With WC, we obtain for Ti2VFe3 (P-3m1) a net magnetic moment μ of 0.1 μB/atom.
With DFT (PBE), we obtain for the hexagonal GdH$_3$O$_3$(0001) surface (7.2 Å film) a net magnetic moment μ of 1.0 μB/atom.
With DFT (r2SCAN), we obtain for SnPbFeTaO6 (F-43m) (remark: not the ground state) a net magnetic moment μ of 0.5 μB/atom.
Calculations on the (111) surface of bcc Fe (Im-3m) (4.9 Å film) with DFT (PBE) yield a net magnetic moment μ of 2.6 μB/atom.
With DFT (PBEsol), we obtain for CdMnTe2 (P3m1) (remark: not the ground state) a net magnetic moment μ of 1.2 μB/atom.
With DFT (PBEsol), we obtain for Cr1 Cs1 F4 (P-62m, #189) a net magnetic moment μ of 0.5 μB/atom.
Calculations on the Cd1 Co1 Ir1 Si1(110) surface (P4mm, #99) (6.0 Å film) with DFT (r2SCAN) yield a net magnetic moment μ of 0.3 μB/atom.
With DFT (LDA), we obtain for the B6 Ce1(111) surface (Pm-3m, #221) (4.7 Å film) a net magnetic moment μ of 0.1 μB/atom.